Relaxed structures from a DFT study of a neutral Te atom on Ge's site in Cl-covered Ge(001)-2×1

They can include metastable forms and reference structures, such as a clean host or a free molecule. Learned potentials proposed many of the starting structures, and made any amorphous part.

A slab (Cl8Ge111H16Te), relaxed in r2SCAN+rVV10 with the first 32 atoms held:
136
Lattice="11.3144 0 0 0 11.3144 0 0 0 35" pbc="T T F"
H 3.415 0.586 6
H 9.072 0.586 6
H 5.071 2.242 6
H 10.728 2.242 6
H 0.586 3.415 6
H 6.244 3.415 6
H 2.242 5.071 6
H 7.899 5.071 6
H 3.415 6.244 6
H 9.072 6.244 6
H 5.071 7.899 6
H 10.728 7.899 6
H 0.586 9.072 6
H 6.244 9.072 6
H 2.242 10.728 6
H 7.899 10.728 6
Ge 4.243 1.414 7
Ge 9.9 1.414 7
Ge 1.414 4.243 7
Ge 7.072 4.243 7
Ge 4.243 7.072 7
Ge 9.9 7.072 7
Ge 1.414 9.9 7
Ge 7.072 9.9 7
Ge 0 0 8.414
Ge 5.657 0 8.414
Ge 2.829 2.829 8.414
Ge 8.486 2.829 8.414
Ge 0 5.657 8.414
Ge 5.657 5.657 8.414
Ge 2.829 8.486 8.414
Ge 8.486 8.486 8.414
Ge 1.414 1.414 9.818
Ge 7.071 1.415 9.824
Ge 4.243 4.243 9.824
Ge 9.9 4.243 9.818
Ge 1.415 7.071 9.824
Ge 7.072 7.072 9.818
Ge 4.243 9.9 9.818
Ge 9.9 9.9 9.824
Ge 2.829 0 11.226
Ge 8.485 0 11.237
Ge 0 2.829 11.226
Ge 5.657 2.829 11.239
Ge 2.829 5.657 11.239
Ge 8.486 5.658 11.226
Ge 0 8.485 11.237
Ge 5.658 8.486 11.226
Ge 4.237 1.409 12.645
Ge 9.904 1.42 12.644
Ge 1.409 4.238 12.645
Ge 7.077 4.249 12.644
Ge 4.249 7.077 12.644
Ge 9.896 7.067 12.644
Ge 1.419 9.904 12.644
Ge 7.066 9.896 12.644
Ge 0.006 0.006 14.055
Ge 2.82 2.82 14.057
Ge 8.492 2.837 14.056
Ge 5.666 5.666 14.058
Ge 11.307 5.65 14.058
Ge 2.836 8.492 14.056
Ge 8.48 8.48 14.055
Ge 5.65 11.307 14.058
Ge 7.07 1.417 15.448
Ge 4.243 4.243 15.445
Ge 1.416 7.071 15.449
Ge 9.901 9.901 15.449
Ge 1.411 1.411 15.49
Ge 9.899 4.242 15.492
Ge 7.075 7.075 15.491
Ge 4.242 9.899 15.492
Ge 8.487 0.004 16.851
Ge 5.654 2.831 16.852
Ge 11.311 2.826 16.913
Ge 2.83 5.654 16.852
Ge 8.488 5.66 16.914
Ge 0.004 8.487 16.851
Ge 5.659 8.488 16.914
Ge 2.825 11.312 16.913
Ge 4.256 1.44 18.293
Ge 9.875 1.391 18.302
Ge 7.045 4.225 18.294
Ge 1.44 4.257 18.293
Ge 4.225 7.045 18.294
Ge 9.933 7.093 18.295
Ge 1.391 9.875 18.302
Ge 7.093 9.933 18.295
Ge 5.682 0.046 19.707
Ge 8.446 2.804 19.707
Ge 2.851 2.851 19.718
Ge 5.619 5.62 19.718
Ge 0.046 5.682 19.707
Ge 2.804 8.446 19.708
Ge 8.525 8.525 19.694
Ge 11.286 11.287 19.716
Ge 9.91 4.236 21.021
Ge 7.079 7.08 21.006
Ge 4.235 9.91 21.021
Ge 1.41 1.411 21.052
Ge 7.039 1.452 21.218
Ge 4.231 4.233 21.224
Ge 1.451 7.039 21.218
Ge 9.9 9.9 21.21
Ge 11.305 2.831 22.428
Ge 8.511 5.688 22.38
Ge 5.686 8.51 22.381
Ge 2.83 11.305 22.428
Ge 8.468 0.029 22.623
Ge 0.029 8.468 22.624
Ge 5.599 2.83 22.718
Ge 2.829 5.601 22.72
Ge 9.945 1.463 23.947
Ge 7.174 4.329 23.909
Ge 9.881 6.998 23.928
Ge 4.33 7.173 23.912
Ge 1.463 9.945 23.947
Ge 6.998 9.881 23.927
Ge 4.122 1.339 24.033
Ge 1.339 4.122 24.034
Ge 8.056 8.056 25.142
Ge 0.476 0.477 25.204
Ge 9.005 3.351 25.212
Ge 10.784 5.131 25.23
Ge 3.352 9.007 25.213
Ge 5.132 10.786 25.229
Ge 2.263 2.263 25.354
Cl 4.179 4.192 25.627
Te 6.179 6.175 25.571
Cl 11.084 11.089 27.115
Cl 8.38 2.897 27.22
Cl 2.895 8.386 27.222
Cl 8.57 8.57 27.173
Cl 5.689 11.268 27.248
Cl 11.264 5.683 27.251
Cl 2.326 2.312 27.511

A slab (Cl8Ge111H16Te), relaxed in r2SCAN+rVV10 with the first 32 atoms held:
136
Lattice="11.3144 0 0 0 11.3144 0 0 0 35" pbc="T T F"
H 3.415 0.586 6
H 9.072 0.586 6
H 5.071 2.242 6
H 10.728 2.242 6
H 0.586 3.415 6
H 6.244 3.415 6
H 2.242 5.071 6
H 7.899 5.071 6
H 3.415 6.244 6
H 9.072 6.244 6
H 5.071 7.899 6
H 10.728 7.899 6
H 0.586 9.072 6
H 6.244 9.072 6
H 2.242 10.728 6
H 7.899 10.728 6
Ge 4.243 1.414 7
Ge 9.9 1.414 7
Ge 1.414 4.243 7
Ge 7.072 4.243 7
Ge 4.243 7.072 7
Ge 9.9 7.072 7
Ge 1.414 9.9 7
Ge 7.072 9.9 7
Ge 0 0 8.414
Ge 5.657 0 8.414
Ge 2.829 2.829 8.414
Ge 8.486 2.829 8.414
Ge 0 5.657 8.414
Ge 5.657 5.657 8.414
Ge 2.829 8.486 8.414
Ge 8.486 8.486 8.414
Ge 1.414 1.415 9.82
Ge 7.073 1.413 9.821
Ge 4.242 4.244 9.822
Ge 9.9 4.243 9.82
Ge 1.415 7.072 9.823
Ge 7.072 7.071 9.82
Ge 4.243 9.9 9.82
Ge 9.9 9.901 9.823
Ge 2.828 -0.001 11.229
Ge 8.488 0.002 11.237
Ge 0 2.83 11.23
Ge 5.655 2.826 11.229
Ge 2.831 5.659 11.237
Ge 8.484 5.655 11.231
Ge 0.001 8.487 11.234
Ge 5.658 8.486 11.23
Ge 4.241 1.412 12.641
Ge 9.904 1.419 12.649
Ge 1.414 4.242 12.644
Ge 7.067 4.238 12.64
Ge 4.248 7.076 12.649
Ge 9.899 7.07 12.642
Ge 1.417 9.903 12.645
Ge 7.071 9.9 12.644
Ge 0.008 0.005 14.061
Ge 2.826 2.824 14.055
Ge 8.484 2.833 14.058
Ge 5.661 5.655 14.057
Ge 11.313 5.657 14.055
Ge 2.834 8.494 14.061
Ge 8.485 8.484 14.055
Ge 5.653 11.312 14.055
Ge 1.419 1.418 15.486
Ge 7.072 1.408 15.462
Ge 4.236 4.243 15.462
Ge 9.895 4.251 15.475
Ge 1.414 7.075 15.461
Ge 7.08 7.065 15.474
Ge 4.246 9.904 15.486
Ge 9.904 9.9 15.461
Ge 2.838 0.01 16.909
Ge 5.664 2.836 16.862
Ge 11.301 2.832 16.887
Ge 2.813 5.654 16.873
Ge 8.508 5.68 16.91
Ge 0.008 8.494 16.876
Ge 5.661 8.471 16.886
Ge 8.483 11.3 16.873
Ge 4.269 1.441 18.303
Ge 9.886 1.401 18.288
Ge 7.074 4.246 18.277
Ge 1.385 4.266 18.299
Ge 4.229 7.057 18.289
Ge 9.934 7.105 18.335
Ge 1.409 9.895 18.307
Ge 7.094 9.869 18.297
Ge 8.47 2.822 19.688
Ge 2.824 2.868 19.681
Ge 5.649 5.641 19.69
Ge 2.816 8.46 19.713
Ge 5.696 11.307 19.678
Ge 11.288 11.302 19.712
Ge 0.018 5.695 19.774
Ge 8.523 8.504 19.773
Ge 1.413 1.429 21.04
Ge 4.257 9.899 21.041
Ge 7.076 1.412 21.115
Ge 4.245 4.247 21.122
Ge 9.871 4.234 21.107
Ge 7.06 7.045 21.106
Ge 1.457 7.085 21.244
Ge 9.914 9.941 21.242
Ge 2.812 11.299 22.397
Ge 5.647 2.811 22.493
Ge 0.049 2.876 22.451
Ge 5.703 8.536 22.452
Ge 8.472 5.648 22.572
Ge 8.521 0.124 22.65
Ge 2.954 5.694 22.656
Ge 0.017 8.502 22.675
Ge 4.198 1.371 23.847
Ge 1.466 4.238 23.938
Ge 7.064 9.956 23.936
Ge 10.043 1.55 24.034
Ge 9.872 7.05 24.048
Ge 4.382 7.217 24.041
Ge 1.49 9.978 23.983
Te 7.056 4.237 24.503
Ge 0.612 0.569 25.236
Ge 2.393 2.343 25.171
Ge 3.394 9.1 25.237
Ge 5.169 10.881 25.172
Ge 11.053 5.293 25.294
Ge 8.121 8.237 25.298
Ge 9.437 3.436 25.499
Ge 6.27 6.618 25.51
Cl 5.742 0.165 27.162
Cl 2.995 2.913 27.161
Cl 0.371 5.963 27.236
Cl 8.807 8.878 27.231
Cl 0.189 0.108 27.294
Cl 2.925 8.674 27.293
Cl 8.959 2.902 27.523
Cl 5.732 6.147 27.535

A slab (Cl8Ge111H16Te), relaxed in r2SCAN+rVV10 with the first 32 atoms held:
136
Lattice="11.3144 0 0 0 11.3144 0 0 0 35" pbc="T T F"
H 3.415 0.586 6
H 9.072 0.586 6
H 5.071 2.242 6
H 10.728 2.242 6
H 0.586 3.415 6
H 6.244 3.415 6
H 2.242 5.071 6
H 7.899 5.071 6
H 3.415 6.244 6
H 9.072 6.244 6
H 5.071 7.899 6
H 10.728 7.899 6
H 0.586 9.072 6
H 6.244 9.072 6
H 2.242 10.728 6
H 7.899 10.728 6
Ge 4.243 1.414 7
Ge 9.9 1.414 7
Ge 1.414 4.243 7
Ge 7.072 4.243 7
Ge 4.243 7.072 7
Ge 9.9 7.072 7
Ge 1.414 9.9 7
Ge 7.072 9.9 7
Ge 0 0 8.414
Ge 5.657 0 8.414
Ge 2.829 2.829 8.414
Ge 8.486 2.829 8.414
Ge 0 5.657 8.414
Ge 5.657 5.657 8.414
Ge 2.829 8.486 8.414
Ge 8.486 8.486 8.414
Ge 1.414 1.415 9.818
Ge 7.072 1.414 9.824
Ge 4.243 4.244 9.824
Ge 9.9 4.243 9.818
Ge 1.415 7.071 9.824
Ge 7.071 7.072 9.818
Ge 4.243 9.9 9.819
Ge 9.9 9.9 9.824
Ge 2.828 0.001 11.225
Ge 8.486 0 11.239
Ge 0 2.829 11.227
Ge 5.657 2.828 11.235
Ge 2.83 5.658 11.239
Ge 8.486 5.657 11.225
Ge 0 8.486 11.236
Ge 5.657 8.485 11.228
Ge 4.238 1.41 12.641
Ge 9.905 1.419 12.647
Ge 1.409 4.239 12.645
Ge 7.075 4.246 12.641
Ge 4.248 7.076 12.65
Ge 9.896 7.067 12.641
Ge 1.419 9.906 12.642
Ge 7.066 9.896 12.645
Ge 0.008 0.006 14.059
Ge 2.823 2.822 14.055
Ge 8.491 2.836 14.056
Ge 5.666 5.659 14.059
Ge 11.307 5.653 14.056
Ge 2.832 8.497 14.058
Ge 8.481 8.478 14.054
Ge 5.647 11.308 14.056
Ge 7.068 1.415 15.447
Ge 1.419 1.414 15.489
Ge 4.24 4.24 15.452
Ge 9.899 4.246 15.488
Ge 1.41 7.077 15.45
Ge 7.078 7.067 15.487
Ge 4.24 9.903 15.492
Ge 9.902 9.896 15.45
Ge 2.827 5.664 16.85
Ge 8.481 11.31 16.844
Ge 2.828 0.003 16.922
Ge 0.002 2.832 16.902
Ge 5.654 2.824 16.859
Ge 8.496 5.662 16.919
Ge -0.001 8.487 16.866
Ge 5.655 8.476 16.899
Ge 4.268 1.433 18.314
Ge 9.882 1.387 18.275
Ge 7.043 4.231 18.29
Ge 1.429 4.276 18.287
Ge 4.217 7.055 18.295
Ge 9.928 7.095 18.321
Ge 1.396 9.877 18.309
Ge 7.091 9.907 18.279
Ge 8.457 2.795 19.675
Ge 2.85 2.879 19.7
Ge 5.625 5.636 19.709
Ge 0.058 5.702 19.739
Ge 2.808 8.457 19.724
Ge 8.503 8.52 19.721
Ge 5.677 11.294 19.707
Ge 11.271 11.285 19.706
Ge 1.406 1.427 21.005
Ge 9.907 4.22 21.01
Ge 7.117 1.352 21.148
Ge 7.014 7.116 21.054
Ge 4.254 9.864 21.084
Ge 4.205 4.295 21.211
Ge 9.894 9.899 21.219
Ge 1.464 7.075 21.259
Ge 8.56 5.745 22.336
Ge 2.804 0.009 22.379
Ge 0.007 2.835 22.407
Ge 5.58 2.695 22.485
Ge 5.622 8.454 22.546
Ge 0.004 8.495 22.66
Ge 8.456 11.278 22.686
Ge 2.925 5.745 22.779
Ge 4.173 1.311 23.942
Ge 9.998 1.429 23.937
Ge 1.374 4.208 23.923
Te 6.997 4.372 24.009
Ge 9.786 7.081 23.988
Ge 7.01 9.812 24.042
Ge 1.492 9.978 23.951
Ge 4.49 7.056 24.261
Ge 0.573 0.551 25.231
Ge 2.331 2.348 25.167
Ge 9.157 3.329 25.209
Ge 10.832 5.209 25.165
Ge 3.305 8.989 25.245
Ge 5.112 10.793 25.269
Ge 7.966 7.98 25.379
Ge 6.087 6.442 26.348
Cl 9.123 8.935 26.958
Cl 2.263 8.584 27.096
Cl 5.65 0.359 27.16
Cl 8.442 2.948 27.194
Cl 2.884 2.953 27.159
Cl 11.251 5.613 27.233
Cl 0.08 0.288 27.304
Cl 5.575 8.22 27.622

A slab (Cl8Ge111H16Te), relaxed in r2SCAN+rVV10 with the first 32 atoms held:
136
Lattice="11.3144 0 0 0 11.3144 0 0 0 35" pbc="T T F"
H 3.415 0.586 6
H 9.072 0.586 6
H 5.071 2.242 6
H 10.728 2.242 6
H 0.586 3.415 6
H 6.244 3.415 6
H 2.242 5.071 6
H 7.899 5.071 6
H 3.415 6.244 6
H 9.072 6.244 6
H 5.071 7.899 6
H 10.728 7.899 6
H 0.586 9.072 6
H 6.244 9.072 6
H 2.242 10.728 6
H 7.899 10.728 6
Ge 4.243 1.414 7
Ge 9.9 1.414 7
Ge 1.414 4.243 7
Ge 7.072 4.243 7
Ge 4.243 7.072 7
Ge 9.9 7.072 7
Ge 1.414 9.9 7
Ge 7.072 9.9 7
Ge 0 0 8.414
Ge 5.657 0 8.414
Ge 2.829 2.829 8.414
Ge 8.486 2.829 8.414
Ge 0 5.657 8.414
Ge 5.657 5.657 8.414
Ge 2.829 8.486 8.414
Ge 8.486 8.486 8.414
Ge 1.414 1.414 9.821
Ge 7.073 1.412 9.821
Ge 4.241 4.245 9.821
Ge 9.9 4.243 9.821
Ge 1.415 7.071 9.823
Ge 7.072 7.071 9.821
Ge 4.243 9.9 9.821
Ge 9.899 9.901 9.823
Ge 2.828 -0.001 11.231
Ge 8.486 0 11.238
Ge 0 2.829 11.231
Ge 5.657 2.829 11.225
Ge 2.829 5.657 11.238
Ge 8.486 5.658 11.232
Ge 0 8.486 11.233
Ge 5.657 8.486 11.231
Ge 4.244 1.416 12.637
Ge 9.903 1.416 12.648
Ge 1.412 4.241 12.648
Ge 7.069 4.241 12.638
Ge 4.245 7.074 12.648
Ge 9.9 7.072 12.645
Ge 1.414 9.9 12.645
Ge 7.069 9.897 12.648
Ge 0.004 0.002 14.061
Ge 5.65 0 14.055
Ge 2.828 2.821 14.055
Ge 8.486 2.836 14.055
Ge 5.664 5.658 14.055
Ge 11.31 5.655 14.061
Ge 2.831 8.49 14.061
Ge 8.483 8.481 14.061
Ge 1.421 1.411 15.483
Ge 7.075 1.411 15.458
Ge 4.239 4.246 15.458
Ge 9.893 4.247 15.482
Ge 1.414 7.072 15.467
Ge 7.075 7.065 15.483
Ge 4.239 9.907 15.483
Ge 9.9 9.9 15.467
Ge 8.486 0 16.878
Ge -0.001 2.829 16.888
Ge 5.658 2.829 16.859
Ge 2.828 5.657 16.878
Ge 8.496 5.668 16.914
Ge 0 8.486 16.881
Ge 5.657 8.486 16.889
Ge 2.819 11.305 16.914
Ge 4.256 1.427 18.289
Ge 9.908 1.395 18.297
Ge 7.059 4.231 18.289
Ge 1.405 4.263 18.297
Ge 4.224 7.079 18.297
Ge 9.921 7.092 18.329
Ge 1.394 9.88 18.328
Ge 7.091 9.891 18.297
Ge 2.812 2.826 19.686
Ge 8.502 2.832 19.688
Ge 0.03 5.684 19.749
Ge 5.661 5.674 19.688
Ge 2.802 8.455 19.747
Ge 8.513 8.516 19.749
Ge 5.655 11.298 19.687
Ge 11.284 11.288 19.747
Ge 7.193 1.293 21.066
Ge 1.408 1.411 21.093
Ge 9.905 4.248 21.095
Ge 4.121 4.365 21.064
Ge 7.076 7.076 21.095
Ge 4.24 9.894 21.093
Ge 1.417 7.07 21.256
Ge 9.899 9.902 21.256
Ge 0.002 2.83 22.481
Ge 8.514 5.685 22.49
Ge 5.659 8.487 22.481
Ge 2.799 11.284 22.483
Ge 8.484 0.007 22.706
Ge 2.835 5.655 22.705
Ge 0.001 8.486 22.709
Te 5.658 2.83 22.765
Ge 9.947 1.498 24.027
Ge 1.373 4.165 24.024
Ge 9.856 7.027 24.036
Ge 4.327 7.117 24.026
Ge 1.46 9.945 24.036
Ge 6.994 9.857 24.024
Ge 4.02 1.19 24.213
Ge 7.297 4.467 24.226
Ge 0.456 0.481 25.305
Ge 10.867 5.181 25.307
Ge 8.011 8.036 25.306
Ge 3.309 8.94 25.305
Ge 2.192 2.283 25.374
Ge 9.132 3.379 25.382
Ge 6.208 6.301 25.381
Ge 5.112 10.676 25.375
Cl 0.104 5.759 27.303
Cl 2.737 8.395 27.305
Cl 8.587 8.588 27.304
Cl 11.227 11.224 27.306
Cl 2.716 2.84 27.383
Cl 8.616 2.82 27.392
Cl 5.649 5.787 27.392
Cl 5.668 11.2 27.383

A slab (Cl8Ge111H16Te), relaxed in r2SCAN+rVV10 with the first 32 atoms held:
136
Lattice="11.3144 0 0 0 11.3144 0 0 0 35" pbc="T T F"
H 3.415 0.586 6
H 9.072 0.586 6
H 5.071 2.242 6
H 10.728 2.242 6
H 0.586 3.415 6
H 6.244 3.415 6
H 2.242 5.071 6
H 7.899 5.071 6
H 3.415 6.244 6
H 9.072 6.244 6
H 5.071 7.899 6
H 10.728 7.899 6
H 0.586 9.072 6
H 6.244 9.072 6
H 2.242 10.728 6
H 7.899 10.728 6
Ge 4.243 1.414 7
Ge 9.9 1.414 7
Ge 1.414 4.243 7
Ge 7.072 4.243 7
Ge 4.243 7.072 7
Ge 9.9 7.072 7
Ge 1.414 9.9 7
Ge 7.072 9.9 7
Ge 0 0 8.414
Ge 5.657 0 8.414
Ge 2.829 2.829 8.414
Ge 8.486 2.829 8.414
Ge 0 5.657 8.414
Ge 5.657 5.657 8.414
Ge 2.829 8.486 8.414
Ge 8.486 8.486 8.414
Ge 1.414 1.415 9.82
Ge 7.073 1.413 9.821
Ge 4.241 4.244 9.821
Ge 9.899 4.243 9.821
Ge 1.415 7.071 9.823
Ge 7.072 7.071 9.821
Ge 4.243 9.9 9.82
Ge 9.9 9.901 9.823
Ge 8.487 0.002 11.237
Ge 0 2.83 11.23
Ge 5.654 2.826 11.226
Ge 2.831 5.659 11.237
Ge 8.484 5.655 11.233
Ge 0.001 8.486 11.233
Ge 5.658 8.486 11.23
Ge 2.827 11.313 11.229
Ge 4.241 1.412 12.639
Ge 9.904 1.419 12.648
Ge 1.413 4.243 12.645
Ge 7.065 4.237 12.639
Ge 4.248 7.075 12.648
Ge 9.9 7.071 12.644
Ge 1.416 9.902 12.645
Ge 7.071 9.898 12.645
Ge 0.005 0.003 14.061
Ge 2.827 2.823 14.053
Ge 8.482 2.832 14.057
Ge 5.661 5.654 14.057
Ge 11.313 5.658 14.058
Ge 2.832 8.491 14.061
Ge 8.486 8.484 14.058
Ge 5.652 11.312 14.053
Ge 1.418 1.417 15.481
Ge 7.073 1.403 15.462
Ge 4.232 4.244 15.462
Ge 9.888 4.255 15.473
Ge 1.414 7.076 15.467
Ge 7.083 7.06 15.473
Ge 4.246 9.903 15.481
Ge 9.905 9.9 15.467
Ge 2.83 0.002 16.903
Ge 5.667 2.839 16.857
Ge 11.295 2.832 16.877
Ge 2.813 5.652 16.881
Ge 8.513 5.684 16.919
Ge 0.006 8.492 16.883
Ge 5.661 8.467 16.877
Ge 8.481 11.298 16.881
Ge 4.267 1.438 18.283
Ge 9.889 1.403 18.289
Ge 7.074 4.245 18.278
Ge 1.357 4.277 18.295
Ge 4.232 7.061 18.289
Ge 7.105 9.842 18.295
Ge 1.408 9.894 18.313
Ge 9.937 7.109 18.353
Ge 2.778 2.835 19.644
Ge 5.664 11.264 19.644
Ge 8.505 2.86 19.692
Ge 5.688 5.676 19.692
Ge 2.812 8.452 19.716
Ge 11.28 11.298 19.716
Ge 0.003 5.689 19.805
Ge 8.517 8.488 19.805
Ge 7.19 1.27 21.005
Ge 4.098 4.361 21.005
Ge 1.381 1.437 21.056
Ge 4.266 9.866 21.056
Ge 9.834 4.287 21.179
Ge 7.116 7.005 21.179
Ge 1.454 7.092 21.26
Ge 9.921 9.939 21.26
Ge 2.783 11.268 22.369
Ge 0.032 2.893 22.472
Te 5.688 2.86 22.541
Ge 5.722 8.517 22.472
Ge 8.572 0.133 22.711
Ge 8.387 5.558 22.74
Ge 2.962 5.743 22.711
Ge 0.013 8.499 22.699
Ge 4.086 1.257 23.94
Ge 1.451 4.271 23.939
Ge 7.1 9.936 23.939
Ge 9.871 7.042 24.034
Ge 1.492 9.978 24
Ge 10.003 1.657 24.111
Ge 4.486 7.174 24.111
Ge 7.154 4.325 24.661
Ge 0.579 0.577 25.249
Ge 2.338 2.388 25.205
Ge 3.406 9.064 25.249
Ge 5.217 10.823 25.205
Ge 11.039 5.299 25.317
Ge 8.128 8.21 25.316
Ge 9.283 3.559 25.579
Ge 6.387 6.454 25.578
Cl 5.751 0.17 27.178
Cl 2.999 2.922 27.178
Cl 0.48 6.019 27.198
Cl 8.848 8.964 27.199
Cl 0.25 0.086 27.313
Cl 2.915 8.736 27.314
Cl 9.178 2.876 27.621
Cl 5.705 6.348 27.62

A slab (Cl8Ge111H16Te), relaxed in r2SCAN+rVV10 with the first 32 atoms held:
136
Lattice="11.3144 0 0 0 11.3144 0 0 0 35" pbc="T T F"
H 3.415 0.586 6
H 9.072 0.586 6
H 5.071 2.242 6
H 10.728 2.242 6
H 0.586 3.415 6
H 6.244 3.415 6
H 2.242 5.071 6
H 7.899 5.071 6
H 3.415 6.244 6
H 9.072 6.244 6
H 5.071 7.899 6
H 10.728 7.899 6
H 0.586 9.072 6
H 6.244 9.072 6
H 2.242 10.728 6
H 7.899 10.728 6
Ge 4.243 1.414 7
Ge 9.9 1.414 7
Ge 1.414 4.243 7
Ge 7.072 4.243 7
Ge 4.243 7.072 7
Ge 9.9 7.072 7
Ge 1.414 9.9 7
Ge 7.072 9.9 7
Ge 0 0 8.414
Ge 5.657 0 8.414
Ge 2.829 2.829 8.414
Ge 8.486 2.829 8.414
Ge 0 5.657 8.414
Ge 5.657 5.657 8.414
Ge 2.829 8.486 8.414
Ge 8.486 8.486 8.414
Ge 1.414 1.414 9.82
Ge 7.072 1.414 9.823
Ge 4.243 4.243 9.823
Ge 9.902 4.241 9.82
Ge 1.415 7.071 9.823
Ge 7.07 7.073 9.82
Ge 4.243 9.9 9.82
Ge 9.9 9.9 9.823
Ge 2.829 0 11.228
Ge 8.486 0 11.237
Ge 0.001 2.827 11.233
Ge 5.657 2.829 11.234
Ge 2.829 5.657 11.237
Ge 8.486 5.657 11.223
Ge 0 8.486 11.234
Ge 5.656 8.487 11.233
Ge 4.24 1.412 12.644
Ge 9.903 1.414 12.649
Ge 1.414 4.24 12.649
Ge 7.076 4.247 12.64
Ge 4.243 7.075 12.649
Ge 9.896 7.067 12.64
Ge 1.417 9.903 12.644
Ge 7.068 9.9 12.649
Ge 0.008 0.003 14.062
Ge 2.826 2.821 14.062
Ge 8.491 2.837 14.056
Ge 5.666 5.662 14.055
Ge 11.306 5.652 14.056
Ge 2.831 8.493 14.062
Ge 8.481 8.477 14.055
Ge 5.65 11.312 14.062
Ge 1.416 1.412 15.494
Ge 7.071 1.422 15.457
Ge 4.251 4.242 15.457
Ge 9.903 4.241 15.49
Ge 1.407 7.072 15.457
Ge 7.07 7.074 15.49
Ge 4.241 9.902 15.493
Ge 9.901 9.892 15.457
Ge 8.486 0 16.85
Ge 2.829 5.657 16.85
Ge 2.829 0 16.92
Ge 0.001 2.828 16.913
Ge 5.661 2.832 16.876
Ge 8.486 5.657 16.908
Ge 5.657 8.487 16.912
Ge 11.312 8.483 16.876
Ge 4.263 1.434 18.314
Ge 9.889 1.383 18.299
Ge 7.064 4.235 18.314
Ge 1.446 4.255 18.299
Ge 4.212 7.06 18.299
Ge 9.909 7.08 18.314
Ge 1.395 9.88 18.314
Ge 7.083 9.931 18.299
Ge 5.685 0.032 19.731
Ge 8.444 2.768 19.712
Ge 2.861 2.856 19.731
Ge 5.597 5.616 19.712
Ge 0.061 5.699 19.712
Ge 2.797 8.458 19.731
Ge 8.528 8.547 19.712
Ge 11.287 11.283 19.732
Ge 10.07 4.074 20.97
Ge 6.902 7.241 20.971
Ge 1.435 1.394 21.061
Ge 4.223 9.921 21.061
Ge 7.071 1.409 21.247
Ge 4.238 4.243 21.247
Ge 1.42 7.072 21.247
Ge 9.901 9.906 21.247
Ge 2.83 0.001 22.447
Ge 0.059 2.77 22.497
Te 8.489 5.66 22.508
Ge 5.599 8.545 22.497
Ge 8.486 0 22.693
Ge 5.644 2.816 22.686
Ge 2.829 5.658 22.693
Ge 0.014 8.5 22.687
Ge 4.173 1.345 24.008
Ge 9.971 1.452 24.022
Ge 1.377 4.173 24.022
Ge 4.28 7.142 24.022
Ge 7.002 9.863 24.022
Ge 1.486 9.972 24.007
Ge 7.006 4.178 24.277
Ge 9.97 7.141 24.283
Ge 0.534 0.514 25.279
Ge 2.315 2.296 25.28
Ge 9.06 3.306 25.331
Ge 10.839 5.084 25.333
Ge 6.134 6.231 25.331
Ge 7.912 8.01 25.333
Ge 3.343 9.019 25.28
Ge 5.125 10.801 25.28
Cl 5.666 0.045 27.288
Cl 8.539 2.746 27.347
Cl 2.874 2.837 27.288
Cl 5.574 5.71 27.347
Cl 2.784 8.478 27.288
Cl 11.306 11.27 27.288
Cl 0.085 5.599 27.35
Cl 8.428 8.571 27.35
